Calculated properties

hafnium silicon telluride (P4/nmm)
functional: r²SCAN
calculated band gap: 0.00 eV

ZrS$_2$O$_6$ (P-3m1), in the ZrSe$_2$O$_6$ lattice
functional: evGW@r2SCAN
calculated band gap: 6.22 eV

MnP-type nickel germanide
functional: WC
calculated band gap: 0.00 eV

Sc$_2$Al$_3$BN$_6$ (R3), biaxially strained by +3% in the (0001) plane, cell otherwise fixed
functional: HSE06
calculated band gap: 4.31 eV